PBEsol run on CdHg6Se7 (R3m) (remark: without LO-TO splitting) finished: top optical phonon = 183 cm⁻¹
PBEsol run on ordered Si0.5Sn0.5 (R-3m) (remark: without LO-TO splitting) finished: top optical phonon = 447 cm⁻¹
HSE06 run on La2AgMg (Amm2), keeping the Sr2AgMg lattice (remark: without LO-TO splitting) finished: top optical phonon = 157 cm⁻¹
PBEsol run on Hg2SeTe (P3m1) (remark: without LO-TO splitting) finished: top optical phonon = 167 cm⁻¹